Compound  Symmetry  Theory  Result
rubidium potassium osmium oxide (RbKOs2O8)  I-4m2, #119  DFT (r2SCAN)  magnitude of e²qQ/h at the K site 0.852 MHz; highest nuclear quadrupole resonance frequency of potassium 0.426 MHz
intermetallic Hf3TiPd12  P4/mmm, #123  DFT (r2SCAN)  Hf 5d PDOS at EF (states/eV/Hf atom) 0.060; Ti 3d PDOS at EF (states/eV/Ti atom) 1.20; Pd 4d PDOS at EF (states/eV/Pd atom) 0.032